compound, space group, system, theory, remark, result
TaCo4Ag, F-43m, "neutral silver-on-tantalum antisite, 24-atom cell, from the pure elements", N12, doubtful: it includes the strain energy of another functional's geometry, defect formation enthalpy ΔH_f 2.18 eV
FeNi2W, P4/mmm, "substitutional manganese on the iron site, 25% Mn", r2SCAN+rVV10, -, N(E) within ~0.4 eV of E_F 0.778 states/eV per atom
CuZn2Al, I4/mmm, "neutral missing copper atom, 36-atom cell", DFT (r2SCAN), -, average outward displacement of the defect's nearest neighbors -0.020 angstrom; maximum host-atom displacement 0.072 angstrom
ScZr3Zn8, P3m1, -, hybrid DFT (HSE06), -, N(E) within ~0.4 eV of E_F 0.705 states/eV per atom
GaAl5P6, P-4m2, "substitutional germanium on the aluminum site (site 3 of 3), 1 in 20", AM05, doubtful: it includes the strain energy of another functional's geometry, substitution energy 1.68 eV
V3Co7, C2/m, -, DFT (r2SCAN), -, unit-cell parameter a 12.74 angstrom; length of lattice vector b 3.495 angstrom; unit cell dimension c 4.940 angstrom; density ρ 8.759 g/cm³; mean nearest-neighbour distance 2.418 angstrom; cell angle beta (conventional cell) 102.9 deg
NiCuIn3, P3m1, "neutral In vacancy (next to 3 Cu, 6 In and 2 Ni), 30-atom cell", DFT (PBEsol), doubtful, N(E) within ~0.4 eV of E_F 0.312 states/eV per atom
ordered LaCuAl1.5Ga1.5, C2, -, SG4, -, V/N 18.8 Å3/atom